First-principles data

crystal & space group & case & method & remark & surface energy [J/m²] \\
\hline
Ti2AlGe3 & Amm2 & (110) surface & r2SCAN & - & 1.41 \\
(0 0 1)-oriented Pd7Se2 surface & P2_1/c & - & r2SCAN & perhaps lowered by a distortion & 1.02 \\